With the study of a defect (r²SCAN, against HSE06's band edges), we obtain for Rb incorporated on the Sr sublattice (RbSr) in SrAg2O2 [I41/amd, no. 141] an E_form (mid-gap Fermi level, growth conditions favoring the defect) of -0.62 eV. Calculations on normal spinel MnGa2O4 with r²SCAN+U yield a magnetic moment per atom of 0.0 Bohr magnetons per atom. Calculations on BaInGeF [P4/nmm, no. 129] with r²SCAN+rVV10 yield an average volume per atom of 24 Å³/atom. With r²SCAN+U, we obtain for a neutral Zn-site vacancy (VZn) in Ba4La8Zn3SnO20 [P2, no. 3] a total magnetic moment change ΔM upon vacancy formation of 0.00 μ_B. With HSE06 with spin-orbit coupling, we obtain for Pb5O6 [R3c] a ΔE_g (smallest vertical gap minus band gap, HSE06 with SOC) of 0.00 eV and a SOC-induced band gap narrowing (HSE06) of 0.12 eV. Calculations on CsGa(SeO4)2 [P-3, no. 147] with r²SCAN+rVV10 yield a ρ of 4.29 g/cm^3, an energy relative to competing phases of -48 meV atom⁻¹ and a cohesive energy of 3.96 eV atom⁻¹. Calculations on Ag4Zn2Br3Cl5 [P-43m, no. 215] with r²SCAN+U, scaled to measurement yield a Mn²⁺ emission energy (r2SCAN+U) of 2.47 eV. With r²SCAN+rVV10, we obtain for a (101)-oriented Zn19SnTe20 surface [I-4, no. 82] a surface formation energy of 0.5 J/m². With hybrid DFT (HSE06), we obtain for K2Si4O9 [P-1, no. 2] a calculated bandgap of 5.8 eV. Calculations on a (201)-oriented TiTa3Si2 surface [Cmmm, no. 65] with DFT (r2SCAN) yield a work function Φ of 4.1 eV. With the study of doping limits (r²SCAN, against HSE06's band edges), we obtain for LiAg2Mg4In2AlS10 [C2, no. 5] a p-type Fermi-level pinning energy above the valence-band maximum of 1.07 eV, an E_CBM − E_pin for n-type doping of 0.99 eV and a lower of the n-type and p-type doping limits of 0.99 eV. With DFT (PBEsol), we obtain for PbCdAl2Hf9N6 [P3m1, no. 156] a ρ of 12.07 g/cm^3, an energy relative to competing phases of 25 meV atom⁻¹ and a density of states at the Fermi energy of 0.33 per eV per atom.